Calculated properties

| crystal | system | theory | remark | result |
|---|---|---|---|---|
| a free-standing (011) film of 12 cation layers cut from non-polar orthorhombic (Pbcn) Hf0.5Zr0.5O2 | indexed on a 4.9 × 5.7 × 5.2 Å cell, Hf and Zr in alternate planes, bare | r2SCAN+rVV10 | not checked against measurements | mean bond length in cation plane 7 from the higher-E_vac surface 2.090 angstrom; mean bond length in cation plane 8 from the higher-E_vac surface 2.086 angstrom; mean bond length in cation plane 9 from the higher-E_vac surface 2.087 angstrom; mean bond length in cation plane 10 from the higher-E_vac surface 2.095 angstrom; mean bond length in cation plane 11 from the higher-E_vac surface 2.070 angstrom; mean bond length in cation plane 12 from the higher-E_vac surface 2.023 angstrom |
| polar o-phase (Pca21) HfO2 (011) film with 12 layers of metal ions and vacuum on both sides | polar axis c, bare | r2SCAN+rVV10 | not checked against measurements; it may have no barrier to the lower form; only metastable | bond length averaged over cation layer 7 counting inward from the face toward which the polarization points 2.116 angstrom; bond length averaged over cation layer 8 counting inward from the face toward which the polarization points 2.120 angstrom; bond length averaged over cation layer 9 counting inward from the face toward which the polarization points 2.115 angstrom; bond length averaged over cation layer 10 counting inward from the face toward which the polarization points 2.119 angstrom; bond length averaged over cation layer 11 counting inward from the face toward which the polarization points 2.121 angstrom; bond length averaged over cation layer 12 counting inward from the face toward which the polarization points 2.077 angstrom |